Calculated properties

Within r2SCAN+D3(BJ)-ATM, Au_Nb (q = 0) in tetragonal Au1 Nb1 Zr2 in P4/mmm (32 atoms per supercell) is found to have a density of states within about 0.4 eV of the Fermi level of 0.978 states/eV per atom. Within TM, Mo substituting for V (site 3 of 3) in V3WAl2C2 in P3m1 (1 in 12) is found to have a density of states within about 0.4 eV of the Fermi level of 0.564 states/eV per atom. Within r2SCAN, monoclinic Cu2 Sb1 Te3 in Cc is found to have a density of states within about 0.4 eV of the Fermi level of 0.493 states/eV per atom. Within PBEsol, Mg_Ta in body-centered cubic Ta (substitution level 1/32) is found to have a density of states within about 0.4 eV of the Fermi level of 1.234 states/eV per atom. Pt2Se3Te in Pm was studied in MS0, where its density of states within about 0.4 eV of the Fermi level equals 0.278 states/eV per atom. Within r2SCAN+rVV10, O substituting for N (site 1 of 5) in Hf7ZrC3N5 in P3m1 (20% O) is found to have a density of states within about 0.4 eV of the Fermi level of 0.251 states/eV per atom. rhombohedral La3 Pd4 in R-3 was studied in r2SCAN+SOC, where its density of states within about 0.4 eV of the Fermi level equals 0.577 states/eV per atom. hexagonal Al3 Ca1 Cu2 in P6/mmm was studied in HSEsol (remark: doubtful), where its density of states within about 0.4 eV of the Fermi level equals 0.211 states/eV per atom. Ni_Ti in α-Ti in P63/mmc (substitution level 1/36) was studied in PBEsol, where its density of states within about 0.4 eV of the Fermi level equals 1.300 states/eV per atom. Within HISS, O_i (q = 0) in hexagonal Hf1 Te2 in P63mc (24 atoms per supercell) is found to have a density of states within about 0.4 eV of the Fermi level of 0.046 states/eV per atom. Ru_Rh in tetragonal Pd1 Rh2 in I4/mmm (substitution level 1/18) was studied in LDA, where its density of states within about 0.4 eV of the Fermi level equals 1.583 states/eV per atom. Within PBEsol, Mn_W (q = 0) in cubic Cr1 Mn4 W1 in F-43m (24 atoms per supercell) is found to have a density of states within about 0.4 eV of the Fermi level of 1.316 states/eV per atom and a largest spin moment on one atom of 1.606 μB. Within r2SCAN+SOC, C_i (q = 0) in monoclinic C6 Hf1 Ta5 in C2/m (36 atoms per supercell) is found to have a density of states within about 0.4 eV of the Fermi level of 0.260 states/eV per atom. Within optB88-vdW, Au_Al in L12 TiAl3 (substitution level 1/24) is found to have a density of states within about 0.4 eV of the Fermi level of 0.508 states/eV per atom. Ga_In in monoclinic In1 Pd3 Sn2 in C2/m (substitution level 1/6) was studied in r2SCAN, where its density of states within about 0.4 eV of the Fermi level equals 0.425 states/eV per atom. Cl_O (next to 1 Cr and 2 Sc) in orthorhombic Cr1 Ir1 O8 Sc2 in Cmmm (6.25% Cl-doped) was studied in optPBE-vdW, where its density of states within about 0.4 eV of the Fermi level equals 0.443 states/eV per atom, its spin polarisation near the Fermi level equals 2.66 %, its net spin moment of the cell equals 4.989 μB and its largest spin moment on one atom equals 1.456 μB.